r2SCAN+rVV10 gives the (010) surface plane of orthorhombic zinc tin nitride (Pna21) (atoms: as cut) a depth of the valence band maximum below the vacuum level in semilocal DFT of 5.47 eV and a semi-local DFT electron affinity (EA) of 4.95 eV.
HSE06 hybrid DFT predicts that SrUF6 (Fm-3m) has a calculated minimum direct band gap of 3.62 eV and a calculated fundamental gap including spin–orbit effects of 3.37 eV.
r2SCAN+rVV10 gives the (010) surface plane of Cu2GeTe2Se (Imm2) a surface energy σ of 0.45 J m-2.
r2SCAN+rVV10 predicts that the (10-2) surface plane of Sr3Be2O5 (P21/c) has a semi-local DFT electron affinity (EA) of 0.31 eV and a depth of the valence band maximum below the vacuum level in semilocal DFT of 4.84 eV.